Computed values

Si-terminated fluorite CoSi2(111) with one surface Co vacancy per cell, cut with its top layer 0.77 Å above the next (Co) layer, 147 Å² surface cell by r²SCAN + Boltzmann transport (remark: this method missed its lab check on pure metals) → 1 − p, with p the Fuchs specularity parameter (0 for specular reflection) 0.644, (ρ − ρ_bulk)·d per surface of a thick film 12.16 μΩ cm nm, σ_diff per defect 48.5 Å², Δ(ρd) at 1 defect/nm², relative to the clean surface 9.16 μΩ cm nm
gaseous Ni(CO)2(CNMe), name: dicarbonyl(methyl isocyanide)nickel by PBE0-D3(BJ)//ωB97X-D3(BJ) (remark: not checked against measurements) → vertical electron affinity 0.30 eV, adiabatic EA 0.68 eV, vertical photodetachment energy of the anion 1.25 eV
hydroxylated m-HfO2(-111) surface (OH coverage: 2.3 nm⁻² terminal, 2.3 nm⁻² bridging), band of the bend of OH bonded to two Hf (the lower in wavenumber of 2 such; 2 modes per cell) at the reacting site before the step O-H* + HfCl4 → O-HfCl3* + HCl, cell area 1.3 nm² by r²SCAN+rVV10 (remark: such values missed their lab check in r2SCAN+rVV10) → harmonic wave number of the lowest-energy mode in the band 925 cm⁻¹, ω_harm (highest mode of the band) 946 cm⁻¹
OH-terminated a-WO3 (4.1 OH/nm²) as a model for tungsten native oxide, RuO4 adsorbed, supercell area 1.46 nm², p_gas = 10 Pa by transition-state theory on ωB97M-V//r²SCAN+rVV10 (remark: not checked against measurements; one patch of a glass that a learned potential made) → log10 θeq of the intact molecule at 250 °C, neglecting reactions -6.3
a-Al2O3 with a surface OH coverage of 7.2 per nm², reaction [C4H4N]* + MoCl5 → Cl* + [C4H4N]MoCl4 at a full inhibitor layer of pyrrole (bound by pyrrole + OH* → C4H4N* + H2O; 2.7 per nm²), less one molecule per cell,, supercell area 1.11 nm², p_gas = 10 Pa by transition-state theory on rev-vdW-DF2//r²SCAN+rVV10 (remark: not checked against measurements; in the adsorbed product the ligand only bridges to the surface; one patch of a glass that a learned potential made; the slab has a lower form; with estimated vibrations) → Ea for desorption of the gaseous product (Arrhenius, 400 °C) 0.87 eV, log10 of the first-order rate constant for desorption of the gaseous product in s⁻¹ at 400 °C 12.0
bare Pnma-NiSi(010) (shortest cell edge along b), Cl atom (bonded to W, and to Si of the surface; one of 2 alike) of intact adsorbed WOCl4, adsorbed at a surface density of 0.89 × 10¹⁴ per cm² by PBEsol ΔSCF on r²SCAN+rVV10 geometries (remark: not checked against measurements; the thin slab distorts; the surface is metastable, as it has a lower form; at best metastable, as a reacted form is lower) → ΔBE(Cl 2p3/2) vs. Cl bonded to W in WOCl4(g) (adsorbate-free surface work function Φ added) -2.10 eV
Si at the coincidence interface of Ru(0001) with Al-terminated α-Al2O3(0001), most stable site, solute coverage 1 atom per 0.76 nm², 3:1 coincidence cell, 30° rotation, Al2O3 strained -1.6% and -1.6% by r²SCAN (remark: an idealized interface, with no sites tried inside the Al2O3) → distance between the silicon solute and its closest ruthenium neighbor 2.48 Å, distance between the silicon solute and its closest oxygen neighbor 2.66 Å, distance between the silicon solute and its closest aluminum neighbor 2.67 Å, Bader charge of the Si solute 0.33 e, Si solute Voronoi volume 13.4 Å^3
dimerized Si(100)-(2×1) surface saturated with one H atom per dimer atom, reaction Si-H* + Ru(PhEt)(Et-chd) → Si-Ru(PhEt)(Et-chd·H)* (Ru(PhEt)(Et-chd) = (1-ethyl-1,4-cyclohexadiene)(ethylbenzene)ruthenium), supercell area 1.18 nm², p_gas = 10 Pa by transition-state theory on optB88-vdW//r²SCAN+rVV10 (remark: r2SCAN+rVV10 missed its lab check on sticking probabilities; a lower path may exist; crowded by its periodic images; with estimated vibrations) → log10[k(250 °C)/s⁻¹] for the adsorbed precursor state reacting -2.9
the gas-phase abstraction ZnCl2 + SiCl3 → ZnCl + SiCl4 by transition-state theory with Eckart tunneling on PBE0-D3(BJ)//ωB97X-D3(BJ) → log10(k∞/cm³ molecule⁻¹ s⁻¹) at 100 °C -15.0, log10(k∞/cm³ molecule⁻¹ s⁻¹) at 200 °C -14.7, log10(k∞/cm³ molecule⁻¹ s⁻¹) at 300 °C -14.5, log10(k∞/cm³ molecule⁻¹ s⁻¹) at 400 °C -14.4
wurtzite Al0.75Sc0.25N with Zn on 4.17% of the cation sites and Si on 4.17% of the cation sites, stress-free, one quasi-random Al32Sc12Si2Zn2N48 cell, single domain by LDA (remark: the same calculation in r2SCAN+rVV10 missed its lab check) → piezoelectric coefficient d33 18.4 pm/V, piezoelectric coefficient d31 -6.8 pm/V, piezoelectric coefficient d15 -3.1 pm/V, piezoelectric strain coefficient d33,f of a laterally clamped film, along c 10.46 pm/V
gas-phase dissociation SiF3(hfac)⁺ (rearranged) → SiF2(hfac)⁺ + F, hfac: hexafluoroacetylacetonato by ωB97M-V//ωB97X-D3(BJ) (remark: not checked against measurements) → energy change on dissociation at 0 K 1.98 eV
wurtzite ZnO with Ca on 25% of the cation sites, (0001) film at -1% biaxial strain, one quasi-random Zn36Ca12O48 cell, single domain by r²SCAN+rVV10 → e33 (clamped-ion) -0.58 C m⁻², internal-strain part of the piezoelectric stress constant e33 2.26 C m⁻², clamped-ion C33 261 GPa
Ge-doped, O-deficient polar orthorhombic Pca2_1 ZrO2 with Ge on 6.25% of cation sites and uncompensated vacancies on 1.56% of O sites, fully relaxed (zero stress), one Zr30Ge2O63 SQS realization, single ferroelectric domain, Voigt axes 1 ∥ long lattice vector and 3 ∥ P counted from fluorite by GGA-PBEsol (remark: not checked against measurements) → stiffness matrix element C44 72 GPa, stiffness matrix element C55 68 GPa, stiffness matrix element C66 101 GPa
N at 7.9 atoms per nm² sandwiched by CsCl-type IrAl(110) on either side, listed in order from bottom to top, close-packed rows aligned in plane by r²SCAN (remark: this method missed its lab check; an idealized interface; the parted faces rebuild; a lower structure may exist) → interface-stack work of separation, weakest plane 2.63 J m-2
the gas-phase dissociative ionization e⁻ + Ti(NH2)2 → Ti(NH2) + NH2⁺ + 2 e⁻ by B2GP-PLYP-D3(BJ)//ωB97X-D3(BJ) (remark: not checked against measurements) → 0 K thermochemical threshold energy 15.15 eV
In-Ga-Zn oxide (amorphous, 2:3:1 metal atomic ratio), O atom (bonded to 1 In and 2 Ga at 1.88 to 2.17 Å), defect-free, melt-quenched sample 2 by r²SCAN (remark: such values missed their lab check; a learned potential made the glass) → ¹⁷O C_Q 4.84 MHz, EFG asymmetry parameter η 0.39
polar orthorhombic (Pca21) HfO2 with Y on 6.25% of the cation sites and Nb on 6.25% of the cation sites, (001) film at -2% biaxial strain, one quasi-random Hf28Y2Nb2O64 cell, single domain, axis 1 the long one and 3 along the polarization as counted from fluorite by LDA (remark: not checked against measurements) → stiffness matrix element C44 95 GPa, stiffness matrix element C55 107 GPa, stiffness matrix element C66 156 GPa
an O vacancy in amorphous In-Ga-Zn oxide (In:Ga:Zn = 2:1:1), 171-atom sample no. 2 by r²SCAN (remark: a learned potential made the glass; not checked against measurements) → mean energy over all O sites relative to the most stable form found, charge +2, each only locally relaxed 1.46 eV, standard deviation of the site-resolved energy over all O sites for q = +2, each only locally relaxed 0.73 eV
Ru [P63/mmc], Cu on Ru's site by r²SCAN + defect scattering theory → Tr(Δρ0)/(3c) (c → 0) 4.99 μΩ cm per at.%, residual resistivity increase per at.% of defects along [100], dilute limit 5.37 μΩ cm per at.%, c-axis residual resistivity per atomic percent in the dilute limit 4.23 μΩ cm per at.%
beta-Si3N4, Si_N–V_N, ground-state structure at each charge state q by HSE (remark: not checked against measurements) → defect relaxation volume for q = 0 11.6 Å^3, biaxial strain coefficient of the formation energy, (001) plane, tensile strain positive, charge state q = 0 -257 meV/%, minimum ∂E_form/∂ε over orientations, uniaxial tension along [100] with lateral relaxation, charge state 0 -352 meV/%, dE_f/dε for uniaxial stress ∥ [100] (ε > 0 in tension, q = 0, max. over orientations) 88 meV/%
F⁻-induced Si–Si bond scission in the silicon model cluster Si(SiH3)2(OH)–SiH3 in water, 1 further explicit water, etchant at 1 mol/L, associative path by ωB97M-V/C-PCM//B3LYP-D4 (remark: this method missed its lab check; with so few waters the separated reactants lie too high, so the etchant seems too reactive) → free energy of the pre-reaction complex with respect to the isolated reactants at 25 °C -10.0 kJ mol⁻¹, ΔG_TS1 relative to the sum of the isolated reactants (Si–F bond making, T = 25 °C) 2.2 kJ mol⁻¹, ΔG(INT1, adduct) at 25 °C relative to separated reactants -2.6 kJ mol⁻¹, ΔG(TS2, Si–Si cleavage) vs. separated reactants at 25 °C 15.2 kJ mol⁻¹, ΔG(IM2) relative to isolated reactants (bond cleaved, new group on central atom, T = 25 °C) 6.2 kJ mol⁻¹, Gibbs free energy of the product complex relative to the separated reactants at 25 °C -80.1 kJ mol⁻¹
adsorbate-free Cu (111) facet, Si atom (in C6H16NSi; bonded to 2 H and N, and to 3 Cu of the surface) of reacted SiH3(NiPr2) (split into C6H16NSi (on Cu) and H (on Cu)), adsorbed at a surface density of 1.14 × 10¹⁴ per cm² by r²SCAN ΔSCF on r²SCAN+rVV10 geometries (remark: not checked against measurements; other products may be lower) → Si 2p3/2 binding energy plus the adsorbate-free surface's work function, minus the 2p3/2 binding energy of Si bonded to 3 H and N in gaseous SiH3(NiPr2) -1.54 eV, initial-state part of the Si 2p3/2 shift (relative to Si bonded to 3 H and N in gaseous SiH3(NiPr2), after adding the adsorbate-free surface's work function) 1.57 eV, final-state (screening) part of the Si 2p3/2 shift (relative to Si bonded to 3 H and N in gaseous SiH3(NiPr2), after adding the adsorbate-free surface's work function) -3.11 eV
P replacing one Se atom in isolated 1L pentagonal PdSe2 by dielectric-dependent range-separated hybrid r²SCAN → most stable charge state for EF at midgap 0.00 e, highest stable charge state 1 e, lower end of the range of stable charges -1 e
pair of neutral Kr and Re atoms in vacuum, state: lowest found, energy reference: free atoms by scalar-relativistic Hartree-Fock (remark: not checked against measurements; lacks spin-orbit coupling, which matters here) → potential energy of interaction with the atoms 1.8 Å apart 11.48 eV, potential energy of interaction with the atoms 2 Å apart 6.100 eV, potential energy of interaction with the atoms 2.2 Å apart 3.505 eV, potential energy of interaction with the atoms 2.4 Å apart 2.166 eV, potential energy of interaction with the atoms 2.6 Å apart 1.401 eV, potential energy of interaction with the atoms 2.8 Å apart 0.923 eV
B-substituted wurtzite GaN (8.33% cation-site substitution), (0001) thin film, in-plane biaxial strain 0%, one Ga44B4N48 quasirandom supercell, homogeneous ferroelectric switching along the path through the planar h-BN-like configuration by HSE06 on r²SCAN+rVV10 geometries (remark: not checked against measurements) → ferroelectric switching barrier 476.8 meV per formula unit
AlH2 on the mixed aluminum/rhodium-terminated RhAl (110) surface by rev-vdW-DF2 (remark: this method missed its lab check) → reaction energy for formation from Al(s) and H2(g) -1.48 eV
w-AlN:B with B at 25% of cation sites, located in every other (0001) cation plane, variable-cell relaxation to zero stress, Al36B12N48 supercell by r²SCAN+rVV10 → κ⊥ (static, perpendicular to c, fixed strain) 9.51, κ33 (static, fixed strain) 9.60
aqueous Si(OSiH3)3-OH + H2O2 reaction (Si–O cleaved, etchant O–O bond preserved, SiO2 cluster model), associative pathway, 3 additional explicit waters, etchant concentration 1 mol/L by ωB97M-V/SMD//B3LYP-D4 (remark: this method missed its lab check; the change with temperature is unreliable) → ΔG‡ at 80 °C (maximum rise in G from the reactants or any prior minimum) 100.1 kJ mol⁻¹, common logarithm of the transition-state theory (TST) rate per bond per second in 1 molar etchant at 80 °C -1.9
α-cristobalite SiO2(101) at a single-silanol coverage of 4.9 groups/nm², etch step (*O)3Si(SH) + H2O(g) → (*O)3Si(OH) + H2S(g) (H2O replacing SH), 1.63 nm² surface cell by HSE06-D3(BJ)//r²SCAN+rVV10 (remark: not checked against measurements) → ΔE_ads prior to reaction (< 0 when bound) -0.73 eV, net energy change from isolated reactants to isolated products -0.38 eV, energy change on forming the adsorbed products from the separated reactants -0.76 eV, energy required to desorb the volatile reaction product 0.38 eV
surface-bound CH3CHO on aluminum-terminated RuAl(100) by r²SCAN+rVV10//rev-vdW-DF2 (remark: the same calculation in rev-vdW-DF2 missed its lab check) → adsorption energy, with more negative values meaning stronger binding -1.59 eV, formation energy taking CH4(g), H2O(g) and H2(g) as reference states 1.28 eV
In-Ga-Zn oxide (amorphous, 1:1:2 metal atomic ratio), O atom (neighbours In at 2.14 Å (which has 4 O), In at 2.28 Å (6 O), In at 2.32 Å (5 O), In at 2.32 Å (6 O); 2.75 Å from the defect) at an O vacancy (charge +1; the missing O was bonded to 2 In and 2 Zn; nearest metals Zn at 2.0 Å, In at 2.1 Å, In at 2.3 Å, Zn at 2.5 Å and In at 3.2 Å) by HSE06 on r²SCAN geometries (remark: not checked against measurements; a learned potential made the glass; this form is never the stable one in HSE06) → isotropic ¹⁷O hyperfine constant a_iso -66.8 MHz, ¹⁷O hyperfine principal value (smallest in magnitude) -57.0 MHz, ¹⁷O hyperfine coupling Ayy (intermediate-magnitude principal value) -58.1 MHz, ¹⁷O hyperfine principal value (largest in magnitude) -85.2 MHz
bare AlN(10-10), surface N atom (bonded to 3 Al, and to C of the adsorbate; 0.1 Å above the adsorbate-free surface's top heavy atom) beside reacted acetylacetone (enol) (split into C5H7O2 (on Al and N) and H (on N)), coverage 1.08 per nm² by r²SCAN+rVV10 (remark: other products may be lower) → shortest N-Al bond distance 1.90 Å, longest N-Al bond distance 1.93 Å, interatomic distance of the N-C bond (substrate to adsorbate) 1.56 Å